DFT results

According to harmonic transition-state theory on r2SCAN+rVV10//rev-vdW-DF2, O* + HF* → F* + OH* on Mo(111) (remark: the same calculation in rev-vdW-DF2 missed its lab check on barriers; a lower minimum than the products' lies just after the saddle) has a log10 of the backward rate constant in s⁻¹ (300 °C, per site at unit coverages) of 3.0.